First-principles data

Task: estimate the ωB97M-V/SMD//B3LYP-D4 result for the first saddle point on the reaction path for Ge–O bond rupture by H<sub>3</sub>PO<sub>4</sub> in water-solvated GeCl<sub>3</sub>-OGeH<sub>3</sub> (cluster model for GeO<sub>2</sub>) (3 further explicit waters, etchant at 1 mol/L, associative path; at this point: Ge-O forms).
Answer: Wiberg bond order between the central Ge and the leaving O 0.79, IAO partial charge of the central Ge 1.24 e, IAO-derived partial atomic charge on the O being displaced -0.89 e and forming-bond Ge–O Wiberg index 0.16

Q: What does ωB97M-V/SMD//B3LYP-D4 give for the Ge-O scission intermediate (SiGe model cluster: GeH<sub>2</sub>(SiH<sub>3</sub>)-OH, etchant: HCl, solvent: water) (3 further explicit waters, etchant at 1 mol/L, its parts already together, associative path; at this point: adduct)?
A: The Wiberg bond order between the central Ge and the leaving O is 0.23, the IAO partial charge of the central Ge is 0.48 e, the IAO-derived partial atomic charge on the O being displaced is -0.74 e and the Wiberg bond index of the newly formed Ge–Cl bond is 0.57.

Task: estimate the ωB97M-V/SMD//B3LYP-D4 result for the second transition state in the aqueous cleavage of the Ge-O bond of Ge(OH)2F-OSiH3 (a cluster model of SiGe's oxide) by HF2⁻ (3 further explicit waters, etchant at 1 mol/L, associative path; at this point: Ge-F forms and H transfer).
Answer: Wiberg bond order between the central Ge and the leaving O 0.65, IAO partial charge of the central Ge 1.77 e, IAO-derived partial atomic charge on the O being displaced -1.00 e and forming-bond Ge–F Wiberg index 0.15

Q: What does ωB97M-V/SMD//B3LYP-D4 give for TS2 for Ge–O bond cleavage in GeCl(OH)<sub>2</sub>-OGeH<sub>3</sub> (GeO<sub>2</sub> cluster model) by aqueous OH⁻ (3 further explicit waters, etchant at 1 mol/L, associative path; at this point: 2 H transfers)?
A: The Wiberg bond order between the central Ge and the leaving O is 0.43, the IAO partial charge of the central Ge is 1.58 e and the IAO-derived partial atomic charge on the O being displaced is -0.81 e.

Q: What does ωB97M-V/SMD//B3LYP-D4 give for the third intermediate in the aqueous cleavage of the Ge-O bond of Ge(OH)3-OGe(OH)3 (a cluster model of GeO2) by NH3 (3 further explicit waters, etchant at 1 mol/L, associative path; at this point: adduct)?
A: The Wiberg bond order between the central Ge and the leaving O is 0.25, the IAO partial charge of the central Ge is 1.67 e, the IAO-derived partial atomic charge on the O being displaced is -0.81 e and the Wiberg bond index of the newly formed Ge–N bond is 0.46.

Q: What does ωB97M-V/SMD//B3LYP-D4 give for the second intermediate in the cleavage of the Ge–O bond of the GeO<sub>2</sub> cluster model GeCl(OH)<sub>2</sub>-OGeH<sub>3</sub> by OH⁻ in aqueous solution (3 further explicit waters, etchant at 1 mol/L, associative path; at this point: adduct)?
A: The Wiberg bond order between the central Ge and the leaving O is 0.38, the IAO partial charge of the central Ge is 1.57 e and the IAO-derived partial atomic charge on the O being displaced is -0.79 e.

Task: estimate the ωB97M-V/SMD//B3LYP-D4 result for the first transition state in the aqueous cleavage of the Ge-O bond of GeCl2(OH)-OGeH3 (a cluster model of GeO2) by H2O2 (keeping its O-O bond) (3 further explicit waters, etchant at 1 mol/L, associative path; at this point: Ge-O forms and H transfer).
Answer: Wiberg bond order between the central Ge and the leaving O 0.73, IAO partial charge of the central Ge 1.42 e, IAO-derived partial atomic charge on the O being displaced -0.90 e and forming-bond Ge–O Wiberg index 0.35

Task: estimate the ωB97M-V/SMD//B3LYP-D4 result for the fourth transition state in the aqueous cleavage of the Ge-O bond of GeCl2(OH)-OGeH3 (a cluster model of GeO2) by F⁻ (3 further explicit waters, etchant at 1 mol/L, associative path; at this point: Ge-O breaks).
Answer: Wiberg bond order between the central Ge and the leaving O 0.09, IAO partial charge of the central Ge 1.48 e and IAO-derived partial atomic charge on the O being displaced -0.86 e

Task: estimate the ωB97M-V/SMD//B3LYP-D4 result for the third transition state in the aqueous cleavage of the Ge-O bond of GeCl3-OGeH3 (a cluster model of GeO2) by F⁻ (3 further explicit waters, etchant at 1 mol/L, associative path; at this point: 3 H transfers).
Answer: Wiberg bond order between the central Ge and the leaving O 0.59, IAO partial charge of the central Ge 1.35 e and IAO-derived partial atomic charge on the O being displaced -0.90 e

Q: What does ωB97M-V/SMD//B3LYP-D4 give for the second intermediate in the aqueous cleavage of the Ge-O bond of GeH2(SiH3)-OH (a cluster model of SiGe) by F⁻ (3 further explicit waters, etchant at 1 mol/L, associative path; at this point: adduct)?
A: The Wiberg bond order between the central Ge and the leaving O is 0.25, the IAO partial charge of the central Ge is 0.69 e, the IAO-derived partial atomic charge on the O being displaced is -0.79 e and the Wiberg bond index of the newly formed Ge–F bond is 0.45.

Task: estimate the ωB97M-V/SMD//B3LYP-D4 result for the second transition state in the aqueous cleavage of the Ge-O bond of Ge(OH)3-OSiH3 (a cluster model of SiGe's oxide) by H3PO4 (3 further explicit waters, etchant at 1 mol/L, associative path; at this point: H transfer).
Answer: Wiberg bond order between the central Ge and the leaving O 0.45, IAO partial charge of the central Ge 1.73 e and IAO-derived partial atomic charge on the O being displaced -0.89 e

Q: What does ωB97M-V/SMD//B3LYP-D4 give for the second intermediate of Ge-O bond breaking in the aqueous etching of GeO<sub>2</sub> by H<sub>3</sub>PO<sub>4</sub> (modeled with the GeCl(OH)<sub>2</sub>-OGeH<sub>3</sub> cluster) (3 further explicit waters, etchant at 1 mol/L, associative path; at this point: adduct)?
A: The Wiberg bond order between the central Ge and the leaving O is 0.42, the IAO partial charge of the central Ge is 1.61 e and the IAO-derived partial atomic charge on the O being displaced is -0.78 e.

Task: estimate the ωB97M-V/SMD//B3LYP-D4 result for transition state 3 in the aqueous-phase Ge–O scission of the GeO<sub>2</sub> model cluster GeF<sub>3</sub>-OGe(OH)<sub>3</sub> by HF (3 further explicit waters, etchant at 1 mol/L, associative path; at this point: H transfer).
Answer: Wiberg bond order between the central Ge and the leaving O 0.49, IAO partial charge of the central Ge 1.86 e and IAO-derived partial atomic charge on the O being displaced -0.84 e

Q: What does ωB97M-V/SMD//B3LYP-D4 give for the second transition state in the aqueous cleavage of the Ge-O bond of Ge(OH)3-OSi(OH)3 (a cluster model of SiGe's oxide) by HF2⁻ (3 further explicit waters, etchant at 1 mol/L, associative path; at this point: Ge-O breaks and H transfer)?
A: The Wiberg bond order between the central Ge and the leaving O is 0.33, the IAO partial charge of the central Ge is 1.77 e and the IAO-derived partial atomic charge on the O being displaced is -0.91 e.

Q: What does ωB97M-V/SMD//B3LYP-D4 give for the second intermediate in the cleavage of the Ge–O bond of the GeO<sub>2</sub> cluster model GeCl(OH)<sub>2</sub>-OGeH<sub>3</sub> by HF<sub>2</sub>⁻ in aqueous solution (3 further explicit waters, etchant at 1 mol/L, associative path; at this point: adduct)?
A: The Wiberg bond order between the central Ge and the leaving O is 0.42, the IAO partial charge of the central Ge is 1.61 e, the IAO-derived partial atomic charge on the O being displaced is -0.81 e and the Wiberg bond index of the newly formed Ge–F bond is 0.51.

Task: estimate the ωB97M-V/SMD//B3LYP-D4 result for the second transition state (TS2) in the mechanism by which H<sub>3</sub>PO<sub>4</sub> cleaves the Ge–O bond of GeF<sub>3</sub>-OGe(OH)<sub>3</sub> (a cluster representing GeO<sub>2</sub>) in water (3 further explicit waters, etchant at 1 mol/L, associative path; at this point: Ge-O forms).
Answer: Wiberg bond order between the central Ge and the leaving O 0.73, IAO partial charge of the central Ge 1.87 e, IAO-derived partial atomic charge on the O being displaced -0.93 e and forming-bond Ge–O Wiberg index 0.04

Q: What does ωB97M-V/SMD//B3LYP-D4 give for the first intermediate of Ge–O bond scission in GeF<sub>3</sub>-OGe(OH)<sub>3</sub> (GeO<sub>2</sub> cluster model) by HF in water (3 further explicit waters, etchant at 1 mol/L, associative path; at this point: adduct)?
A: The Wiberg bond order between the central Ge and the leaving O is 0.73, the IAO partial charge of the central Ge is 1.91 e and the IAO-derived partial atomic charge on the O being displaced is -0.93 e.

Task: estimate the ωB97M-V/SMD//B3LYP-D4 result for the fourth intermediate in the aqueous cleavage of the Ge-O bond of GeCl3-OGeH3 (a cluster model of GeO2) by H2O2 (keeping its O-O bond) (3 further explicit waters, etchant at 1 mol/L, associative path; at this point: adduct).
Answer: Wiberg bond order between the central Ge and the leaving O 0.45, IAO partial charge of the central Ge 1.25 e and IAO-derived partial atomic charge on the O being displaced -0.76 e

Q: What does ωB97M-V/SMD//B3LYP-D4 give for the second intermediate of Ge-O bond breaking in the aqueous etching of GeO<sub>2</sub> by HBr (modeled with the Ge(OH)<sub>3</sub>-OGe(OH)<sub>3</sub> cluster) (3 further explicit waters, etchant at 1 mol/L, its parts already together, associative path; at this point: adduct)?
A: The Wiberg bond order between the central Ge and the leaving O is 0.42, the IAO partial charge of the central Ge is 1.58 e, the IAO-derived partial atomic charge on the O being displaced is -0.79 e and the Wiberg bond index of the newly formed Ge–Br bond is 0.63.

Task: estimate the ωB97M-V/SMD//B3LYP-D4 result for the third transition state in the aqueous cleavage of the Ge-O bond of Ge(OH)3-OSiH3 (a cluster model of SiGe's oxide) by H3PO4 (3 further explicit waters, etchant at 1 mol/L, associative path; at this point: Ge-O breaks).
Answer: Wiberg bond order between the central Ge and the leaving O 0.12, IAO partial charge of the central Ge 1.78 e and IAO-derived partial atomic charge on the O being displaced -0.89 e

Q: What does ωB97M-V/SMD//B3LYP-D4 give for the second transition state in the aqueous cleavage of the Ge-O bond of Ge(OGeH3)(OH)2-OGeH3 (a cluster model of GeO2) by water (3 further explicit waters, in pure water, associative path; at this point: 2 H transfers)?
A: The Wiberg bond order between the central Ge and the leaving O is 0.61, the IAO partial charge of the central Ge is 1.70 e and the IAO-derived partial atomic charge on the O being displaced is -0.97 e.

Task: estimate the ωB97M-V/SMD//B3LYP-D4 result for the second transition state in the aqueous cleavage of the Ge-O bond of Ge(OH)2F-OGe(OH)3 (a cluster model of GeO2) by H2O2 (keeping its O-O bond) (3 further explicit waters, etchant at 1 mol/L, associative path; at this point: H transfer).
Answer: Wiberg bond order between the central Ge and the leaving O 0.49, IAO partial charge of the central Ge 1.76 e and IAO-derived partial atomic charge on the O being displaced -0.85 e

Task: estimate the ωB97M-V/SMD//B3LYP-D4 result for the third transition state in the aqueous cleavage of the Ge-O bond of Ge(OH)3-OGeH3 (a cluster model of GeO2) by HF with H3O⁺ (3 further explicit waters, etchant at 1 mol/L, its parts already together, associative path; at this point: Ge-O breaks).
Answer: Wiberg bond order between the central Ge and the leaving O 0.05, IAO partial charge of the central Ge 1.84 e and IAO-derived partial atomic charge on the O being displaced -0.83 e

Q: What does ωB97M-V/SMD//B3LYP-D4 give for the second intermediate in the aqueous cleavage of the Ge-O bond of Ge(OH)3-OH by F⁻ (3 further explicit waters, etchant at 1 mol/L, associative path; at this point: adduct)?
A: The Wiberg bond order between the central Ge and the leaving O is 0.40, the IAO partial charge of the central Ge is 1.76 e, the IAO-derived partial atomic charge on the O being displaced is -0.72 e and the Wiberg bond index of the newly formed Ge–F bond is 0.49.